DFT results

With r2SCAN on HSE06 geometries, we obtain for a P–F defect pair (P_{C}–F_{C}) in 4H-silicon carbide in P63mc, hexagonal (4H polytype, charge +1, spin 1/2, on the quasi-cubic site of C and the quasi-cubic site of C, about C1 symmetry, nucleus: P with 4 Si at 2.16 to 2.24 Å, part of the defect, 3.54 Å from the atom with the most spin) (remark: the isotropic part lacks core polarization) a ³¹P Fermi contact hyperfine constant of 59.6 MHz and an anisotropic part of the ³¹P hyperfine tensor, (A∥ − a_iso)/2 of 6.42 MHz.